transition-state theory on r2SCAN+rVV10 (no better than guessing on published processes) run on clean Mo(110) vs. SiOCH modelled as methylated a-SiO2 with 2.8 Si-CH3/nm² and 1.4 OH/nm², initial uptake of bis(ethylcyclopentadienyl)ruthenium after the inhibitor 3-hexyne (100 Pa; a full layer wherever it stays), precursor at 10 Pa (remark: this method missed its lab check on sticking probabilities; first steps on ideal surfaces, not a film's selectivity; one patch of a glass that a learned potential made; the limits are for a further step that takes 1 s or no time; the slab may have a lower form; this approach missed its lab check on selectivity; uptake on Mo(110) is rough; uptake on SiOCH may be too high) finished: lower limit of log10 of the uptake rate on Mo(110) over that on SiOCH (150 °C) = 0.8, upper limit of log10 of the uptake rate on Mo(110) over that on SiOCH (150 °C) = 4.7